DFT results

1. reaction Mo(C6H6)(CO)3* → Mo(cyclo[CCHCHCHCHCH])(CO)3* + H* on Mo(110) precovered with 11.4 H per nm², periodic surface cell of 1.75 square nanometres: r2SCAN+rVV10//rev-vdW-DF2 (remark: the same calculation in rev-vdW-DF2 missed its lab check on clean surfaces' barriers; the barrier may be too high, as the path starts above the reactants' lowest state) forward barrier E_a,fwd, referenced to the adsorbed reactant 2.58 eV, transition-state energy relative to the gas-phase reactant -2.51 eV
2. Rh(acac)(CO)2* → Rh(CO)2* + acac* on Rh(111)/C2H5 (5.1 C2H5 per nm²), 1.57 nm² cell, acac: acetylacetonate: r2SCAN+rVV10//rev-vdW-DF2 (remark: the same calculation in rev-vdW-DF2 missed its lab check on clean surfaces' barriers; the barrier may be too high, as the path starts above the reactants' lowest state; a lower path may have been missed; the slab's lower magnetic state isn't used) forward barrier E_a,fwd, referenced to the adsorbed reactant 2.20 eV, transition-state energy relative to the gas-phase reactant -0.03 eV